the gas-phase reaction Sr(nacnac)2 → Sr(nacnac) + nacnac (nacnac: N,N'-dimethyl-2,4-pentanediiminato) was studied in PBE0-D3(BJ), where its Sr-N distance to the leaving ligand in the reactant equals 2.478 Å, its total Wiberg-Mayer bond order to the leaving ligand equals 0.31, its Bader charge on the leaving ligand in the reactant equals -0.81 e and its electronic dissociation energy to unrelaxed fragments equals 426 kJ/mol.

Within PBE0-D3(BJ), the gas-phase reaction Sr(acnac)2 → Sr(acnac) + acnac (acnac: 4-methylamino-3-penten-2-onato) is found to have a Sr-N distance to the leaving ligand in the reactant of 2.500 Å, a Sr-O distance to the leaving ligand in the reactant of 2.347 Å, a total Wiberg-Mayer bond order to the leaving ligand of 0.31, a Bader charge on the leaving ligand in the reactant of -0.83 e and an electronic dissociation energy to unrelaxed fragments of 484 kJ/mol.